Computed values

r2SCAN run on hexagonal LaCrGe₃ (space group P6₃/mmc) finished: Drude plasma frequency = 2.08 eV, root-mean-square Fermi velocity = 3.63 ×10⁵ m/s, ρ0λ product = 45.6 ×10⁻¹⁶ Ω m², lowest plasma frequency ωp = 1.39 eV, Drude plasma energy (maximum over directions) = 2.35 eV, electrical resistivity times electron mean free path (ρ·λ) for transport along the best axis = 36.5 ×10⁻¹⁶ Ω m²
r2SCAN run on tetragonal Co₃Pd₅ (space group P4/mmm) finished: Drude plasma frequency = 6.28 eV, root-mean-square Fermi velocity = 5.12 ×10⁵ m/s, ρ0λ product = 8.20 ×10⁻¹⁶ Ω m², lowest plasma frequency ωp = 5.54 eV, Drude plasma energy (maximum over directions) = 6.62 eV, electrical resistivity times electron mean free path (ρ·λ) for transport along the best axis = 6.72 ×10⁻¹⁶ Ω m²
r2SCAN run on YZr3N4 (space group Pm-3m) finished: Drude plasma frequency = 7.27 eV, root-mean-square Fermi velocity = 9.61 ×10⁵ m/s, ρ0λ product = 9.04 ×10⁻¹⁶ Ω m²
r2SCAN run on orthorhombic CuAu₈Sn₂ (space group Immm) finished: Drude plasma frequency = 5.92 eV, root-mean-square Fermi velocity = 9.15 ×10⁵ m/s, ρ0λ product = 13.7 ×10⁻¹⁶ Ω m², lowest plasma frequency ωp = 4.87 eV, Drude plasma energy (maximum over directions) = 6.74 eV, electrical resistivity times electron mean free path (ρ·λ) for transport along the best axis = 11.0 ×10⁻¹⁶ Ω m²